Computed values

With r2SCAN, we obtain for the (1 0 0) surface plane of germanium(IV) oxide (GeO2) (Pnma, orthorhombic) (7.2 Å thick layer) a theoretical electronic band gap of 2.7 eV. In the lab, bulk GeO2 (rutile, P42/mnm) shows an optical gap of 5.35 eV (direct-allowed transition). Calculations on a (11-20) film of Co3Cu (about 7 Å thick ({110} on the underlying cubic axes)) with WC yield a magnetic moment of 1.2 Bohr magnetons per atom. With HISS, we obtain for the (010) surface of InAlSe2 (Cc) (8.7 Å film) a VBM depth below vacuum of 5.9 eV. With r2SCAN+rVV10, we obtain for LaMn2BSi2 (P4/mmm, tetragonal) a N(E) within ~0.4 eV of EF of 0.363 states/eV per atom, a spin polarization around the Fermi energy of -17.09 % and a largest on-site spin moment of 2.801 μ_B.